r²SCAN+rVV10 run on Lu replacing Al at the 180° (10-10) DW in wurtzite-phase AlN, the zigzag inversion boundary IDB*, charge 0, one defect per 93 Å² of wall finished: shortest Lu bond length at the most stable site at the domain wall = 2.10 angstrom, Bader charge of Lu at its most stable site at the domain wall = 1.93 e, distance from Lu to its nearest bonded neighbor in the preferred domain = 2.10 angstrom, Bader charge on Lu in the energetically favoured domain = 1.92 e